{"formula": "atomic H on O-precovered Ru(0001) (10.1 O/nm²)", "case": "periodic surface cell of 1.59 square nanometres", "xc": "rev-vdW-DF2", "remark": "this method missed its lab check on clean surfaces; the clean surface's cell may differ in width", "E_ads − E_ads(clean surface), positive if weaker [eV]": 0.30}
{"formula": "OH on Mo(110) precovered with 1.7 ethylbenzene molecules per nm²", "case": "1.75 nm² cell, PhEt: ethylbenzene", "xc": "rev-vdW-DF2", "remark": "this method missed its lab check on clean surfaces; the search may have missed a lower arrangement of the layer; the clean surface's cell may differ in width", "E_ads − E_ads(clean surface), positive if weaker [eV]": 0.18}
{"formula": "CO2 on O-precovered Rh(211) (15.0 O/nm²)", "case": "periodic surface cell of 1.07 square nanometres", "xc": "RPBE//rev-vdW-DF2", "remark": "the same calculation in rev-vdW-DF2 missed its lab check on clean surfaces; the surface itself rearranges; the search may have missed a lower arrangement of the layer; it binds differently on the clean surface", "E_ads − E_ads(clean surface), positive if weaker [eV]": -0.28}